Calculations on an ordered monolayer of the carboxylic acid C12H25NO2 (R-COOH → RCOO* + H*, R = 11-aminoundecyl, H* on a surface anion) on pristine AlN(10$\bar{1}$0) (coverage 3.24 molecules nm⁻², 1 per surface cell) with BEEF-vdW on rev-vdW-DF2 geometries (remark: this kind of calculation missed its lab check; such changes were mostly too negative) yield a change in work function on coating (the step in the vacuum level, with no band bending) of -2.12 eV.
Calculations on the band of the O-H stretch of OH bonded to Hf (the higher in wavenumber of 2 such; one mode per cell) at the reacting site after the step Hf-O-H* + SiH(NMe2)3 → Hf-O-SiH(NMe2)2* + HNMe2 (earlier: HfCl4 binds at O-H and loses Cl as HCl, then H2O replaces the grafted group's Cl with OH, releasing HCl (three times)) on hydroxylated α-cristobalite SiO$_{2}$(101) (single silanols, 4.9 OH/nm²) (in-plane cell area of 1.6 nm²) with r2SCAN+rVV10 (remark: not checked against measurements; the product may have lower forms) yield an infrared intensity (per cell, field normal to the surface) of 8.7 km/mol.
Calculations on Si-O scission by H$_{3}$PO$_{4}$(aq) in Si(OH)$_{3}$-OAl(OH)$_{2}$(H$_{2}$O) (Al silicate cluster) (plus 3 explicit H2O, etchant conc. 1 M, proceeding associatively) with ωB97M-V/SMD//B3LYP-D4 (remark: this method missed its lab check; includes the metal's uptake of water; the metal may hold too few waters; forms with a further bridge, which can be much lower, were left out) yield a Gibbs energy of the reactant complex relative to the separated reactants (25 °C) of -23.6 kJ/mol, a Gibbs energy of the first transition state relative to the separated reactants (Si-O forms and H transfer, 25 °C) of 23.5 kJ/mol, a Gibbs energy of the intermediate relative to the separated reactants (adduct, 25 °C) of 14.0 kJ/mol and a Gibbs energy of the second transition state relative to the separated reactants (Si-O breaks, 25 °C) of 38.4 kJ/mol.
With DFT-r2SCAN, we obtain for the NbOI$_{2}$-type NbOCl$_{2}$ monolayer (biaxial strain ε = -1%, relaxation started from a polar configuration) (remark: the same calculation in r2SCAN+rVV10 missed its lab check) a polar displacement of the metals along the metal-oxygen chain axis of 0.097 Å.
With r2SCAN-D4/SMD//B3LYP-D4 with 12 explicit outer waters, we obtain for the aqueous equilibrium [Au(SO4)(H2O)3]⁺ + SO4²⁻ ⇌ [Au(SO4)2(H2O)2]⁻ + H2O (ligand, in any protonation state: sulfate) (remark: the same calculation in ωB97M-V/SMD missed its lab check; the method's mean absolute error on like measurements is 2.9 log units) a log10 of the binding constant at 25 °C of -0.2.
With B3LYP-D4/C-PCM, we obtain for the first transition state in the aqueous cleavage of the Si-B bond of SiH2(OH)-BH3⁻ (a cluster model of boron-doped silicon) by HF2⁻ with NH4⁺ (3 further explicit waters, etchant at 1 mol/L, its parts already together, direct path with no adduct; at this point: H transfer) a Si-B distance (bond to the leaving group) of 2.002 Å and a magnitude of the imaginary frequency of 609 cm-1.
With ωB97M-V//ωB97X-D3(BJ), we obtain for the gas-phase dissociation W(CO)5(PMe3) → W(CO)5 + PMe3 (remark: not checked against measurements) a bond dissociation energy at 0 K of 2.27 eV.
With HSE06 (partly with r2SCAN force constants) + T-matrix and Boltzmann transport, we obtain for a substitutional Sr atom in diamond-cubic germanium in Fd$\bar{3}$m (q = -2, Sr relaxed into a vacancy–Sr_i-like complex, phonon–electron scattering omitted, n$_{def}$ = 1 × 10^20 cm^-3) (remark: the same calculation in r2SCAN missed its lab check on dopants that give free carriers; from a small supercell, whose images affect the defect strongly; rough, as an atom is too loosely held to be harmonic) a reduction of the lattice thermal conductivity at 300 K of 70 % and an added thermal resistivity at 300 K of 35 m K/kW.
Calculations on a surface Ru atom (bonded to 4 H and 9 Ru, and to Al of the adsorbate; 0.2 Å above the adsorbate-free surface's top heavy atom; one of 2 alike) beside intact adsorbed AlH3(NMe3) on Ru(0001) slab with H adatoms in threefold fcc sites at full monolayer coverage (surface coverage 0.99 nm⁻²) with PBEsol ΔSCF on r2SCAN+rVV10 geometries (remark: its lab check passed, but had no case like this) yield a core-level Ru 3d5/2 binding energy (from the Fermi level, calibrated to one measured line) of 279.91 eV and a core-level Ru 3d5/2 binding-energy shift (relative to the substrate's own line) of -0.08 eV.
Calculations on an O atom (bonded to 1 Ga and 2 Zn; 2.80 Å from the defect) at an O vacancy holding two H (charge 0; as two H on metals; the missing O was bonded to 4 Zn; nearest metals Zn at 1.8 Å, Zn at 2.1 Å, Zn at 2.4 Å, Zn at 2.8 Å and Ga at 3.4 Å) in a-In–Ga–Zn–O with cation ratio In:Ga:Zn = 1:3:6 with DFT-r2SCAN (remark: such values missed their lab check; a learned potential made the glass) yield a quadrupole coupling C_Q of ¹⁷O of 3.39 MHz and a field-gradient asymmetry η of 0.25.
Calculations on an ordered monolayer of the phosphonic acid C8H19O3P (R-PO(OH)2 → RPO3H* + ½ H2, R = octyl) on bare WC(0001), ending in W (4.55 molecules per nm², 1 per cell) with rev-vdW-DF2 yield a number of gauche bonds in the tails of 0 per cell, a mean number of bonds to the surface of 3 per molecule and a mean bond length from the molecule's O to the surface's W of 2.25 Å.
Calculations on titanium-doped silicon (Fd-3m) with a substitutional dopant concentration of 3.9×10²⁰ cm⁻³ (0.781 at.%) (periodically repeated neutral dopants, lattice constants fixed at the undoped r2SCAN values, no SOC) with TASK on r2SCAN geometries (remark: the same calculation in HSE06 missed its lab check) yield a calculated change in the band gap on doping (between the host-like band edges) of -0.037 eV.
Calculations on the reaction CHCCHCHCC* → CCCHCHCC* + H* on Rh(100) with rev-vdW-DF2 (remark: not checked against measurements) yield a reaction energy (each species adsorbed separately) of 0.11 eV.
Calculations on the etch step (*Ge)2(*GeH)Si(OH) + H2O(g) + H2O(g) → (*Ge)(*GeH)Si(OH)2 + *GeH + H2O(g) (H2O breaking the Si-Ge back bond, with a second H2O as the proton's relay) on Si0.5Ge0.5(100), with OH on each dimer's Si and H on its Ge, on alternate sides of the row (at the Si that starts bonded to O at 1.66, Ge at 2.39, Ge at 2.39 and Ge at 2.46 Å, whose 2.39 Å bond breaks, 1.22 nm² cell) with rev-vdW-DF2//r2SCAN+rVV10 (remark: not checked against measurements; one random arrangement of the alloy) yield a co-adsorption energy of both molecules before reaction (negative if bound) of -1.28 eV, a reaction energy (from the separated reactants to the separated products) of -0.34 eV, a reaction energy (from the separated reactants to the separated products, at the best site found) of -0.43 eV, a reaction energy (from the separated reactants to the adsorbed products, before desorption) of -0.82 eV and a desorption energy of the gaseous product of 0.49 eV.
Calculations on an O atom (bonded to 3 In and 1 Ga; 2.72 Å from the defect) at interstitial H (charge -1; as a hydroxyl; nearest metals Ga at 2.3 Å, Ga at 2.5 Å, In at 2.6 Å, In at 3.1 Å and In at 3.2 Å) in a-In–Ga–Zn–O with cation ratio In:Ga:Zn = 3:2:1 with DFT-r2SCAN (remark: such values missed their lab check; a learned potential made the glass; metals trap two of the electrons, and in HSE06 such forms are almost never as stable as charge +1; includes a lasting rearrangement of the glass) yield a quadrupole coupling C_Q of ¹⁷O of 2.56 MHz and a field-gradient asymmetry η of 0.15.
With r2SCAN+rVV10, we obtain for a surface Al atom (bonded to 3 O, and to C of the adsorbate; 0.3 Å above the adsorbate-free surface's top heavy atom) beside the adsorbed product of the step CCTBA → CO* + C11H10Co2O5* (CCTBA dissociates at its Co-C bond) on clean α-Al$_{2}$O$_{3}$(0001) (surface coverage 0.73 nm⁻²) (remark: the product may have lower forms) a shortest bond length Al-O of 1.70 Å, a longest bond length Al-O of 1.71 Å and a bond length Al-C (to the adsorbate) of 2.13 Å.